Crystal, Space group, System, Theory, Remark, Result
B2 RuAl, Pm-3m, P on Ru's site, RPBE, not checked against measurements, "lowest principal elastic dipole moment (positive sign: defect expands the lattice) 2.4 eV; P2, elastic dipole tensor eigenvalue with P1 ≤ P2 ≤ P3 (positive for expansion) 2.4 eV; highest principal component of the elastic dipole tensor, P_max (positive for expansion of the host) 4.5 eV"
β-carborundum, -, "V_C–Al_Si complex, lowest-energy structure taken separately for each charge", r²SCAN, not checked against measurements, "P_min (q = 0), lowest principal value of the elastic dipole tensor Pij (P > 0 for expansion) -3.0 eV; median of the three elastic dipole tensor eigenvalues for the defect with charge 0 (positive when the crystal tends to expand) -1.6 eV; largest principal value of the elastic dipole tensor in charge state 0 (positive for lattice expansion) 10.9 eV"
wurtzite aluminium nitride, P6_3mc, "Y_Al–C_N complex, lowest-energy structure taken separately for each charge", r²SCAN, not checked against measurements, "minimum principal component of the elastic dipole tensor, charge state +3, Fermi level at the valence band maximum (positive for expansion) 16.2 eV; second-largest principal value of the elastic dipole tensor Pij at q = +3 with the Fermi level at the valence band edge (positive sign for expansion) 19.1 eV; largest principal elastic dipole component, q = +3, Fermi level referenced to and set at the VBM (positive sign for lattice dilation) 38.2 eV"
HfO2, Pca21, "Mg on Hf's site next to Sc on Hf's site, in its lowest form at each charge", DD-r2SCAN, the pair may not be bound; not checked against measurements, "minimum principal component of the elastic dipole tensor, charge state -3, Fermi level at the valence band maximum (positive for expansion) 0.6 eV; second-largest principal value of the elastic dipole tensor Pij at q = -3 with the Fermi level at the valence band edge (positive sign for expansion) 8.8 eV; largest principal elastic dipole component, q = -3, Fermi level referenced to and set at the VBM (positive sign for lattice dilation) 10.8 eV"
C, Fd-3m, "O on C's site next to Sn on C's site, in its lowest form at each charge", r²SCAN, -, "minimum principal component of the elastic dipole tensor, charge state +1, Fermi level at the valence band maximum (positive for expansion) 34.1 eV; second-largest principal value of the elastic dipole tensor Pij at q = +1 with the Fermi level at the valence band edge (positive sign for expansion) 51.3 eV; largest principal elastic dipole component, q = +1, Fermi level referenced to and set at the VBM (positive sign for lattice dilation) 72.0 eV"
alpha-Al2O3, R-3c, "Y on Al's site next to Zn on Al's site, in its lowest form at each charge", HSE, not checked against measurements, "minimum principal component of the elastic dipole tensor, charge state -1, Fermi level at the valence band maximum (positive for expansion) 20.6 eV; second-largest principal value of the elastic dipole tensor Pij at q = -1 with the Fermi level at the valence band edge (positive sign for expansion) 35.2 eV; largest principal elastic dipole component, q = -1, Fermi level referenced to and set at the VBM (positive sign for lattice dilation) 39.4 eV"
wurtzite gallium mononitride, -, "V_Ga–Be_Ga complex, lowest-energy structure taken separately for each charge", DD-r2SCAN, the spin is unsure; not checked against measurements, "minimum principal component of the elastic dipole tensor, charge state -1, Fermi level at the valence band maximum (positive for expansion) -6.3 eV; second-largest principal value of the elastic dipole tensor Pij at q = -1 with the Fermi level at the valence band edge (positive sign for expansion) -3.9 eV; largest principal elastic dipole component, q = -1, Fermi level referenced to and set at the VBM (positive sign for lattice dilation) -2.5 eV"
wurtzite ZnO, P63mc, "Pd on Zn's site, in its lowest form at each charge", DD-r2SCAN, not checked against measurements, "minimum principal component of the elastic dipole tensor, charge state +1, Fermi level at the valence band maximum (positive for expansion) 5.7 eV; second-largest principal value of the elastic dipole tensor Pij at q = +1 with the Fermi level at the valence band edge (positive sign for expansion) 7.3 eV; largest principal elastic dipole component, q = +1, Fermi level referenced to and set at the VBM (positive sign for lattice dilation) 7.3 eV"
cubic Y2O3, Ia-3, "interstitial Be, in the lowest form on its migration path", HSE, a rival form or path lies close; not checked against measurements, "minimum principal component of the elastic dipole tensor, charge state +2, Fermi level at the valence band maximum (positive for expansion) 4.4 eV; second-largest principal value of the elastic dipole tensor Pij at q = +2 with the Fermi level at the valence band edge (positive sign for expansion) 7.7 eV; largest principal elastic dipole component, q = +2, Fermi level referenced to and set at the VBM (positive sign for lattice dilation) 9.3 eV"
CuAu-I ordered InGaAs2, -, "Te_As center, atomically ordered alloy, global-minimum geometry for each charge state q", HSE, not checked against measurements, "minimum principal component of the elastic dipole tensor, charge state +1, Fermi level at the valence band maximum (positive for expansion) 4.1 eV; second-largest principal value of the elastic dipole tensor Pij at q = +1 with the Fermi level at the valence band edge (positive sign for expansion) 6.0 eV; largest principal elastic dipole component, q = +1, Fermi level referenced to and set at the VBM (positive sign for lattice dilation) 7.6 eV"
diamond cubic Si, Fd-3m, "Pt on Si's site next to interstitial F, in its lowest form at each charge", r²SCAN, -, "minimum principal component of the elastic dipole tensor, charge state +1, Fermi level at the valence band maximum (positive for expansion) -1.1 eV; second-largest principal value of the elastic dipole tensor Pij at q = +1 with the Fermi level at the valence band edge (positive sign for expansion) -1.1 eV; largest principal elastic dipole component, q = +1, Fermi level referenced to and set at the VBM (positive sign for lattice dilation) 15.4 eV"
cubic calcium difluoride, -, "O_F–O_F complex, lowest-energy structure taken separately for each charge", DD-r2SCAN, the supercell may bias an open shell's anisotropy; not checked against measurements, "minimum principal component of the elastic dipole tensor, charge state +1, Fermi level at the valence band maximum (positive for expansion) 0.8 eV; second-largest principal value of the elastic dipole tensor Pij at q = +1 with the Fermi level at the valence band edge (positive sign for expansion) 4.1 eV; largest principal elastic dipole component, q = +1, Fermi level referenced to and set at the VBM (positive sign for lattice dilation) 7.9 eV"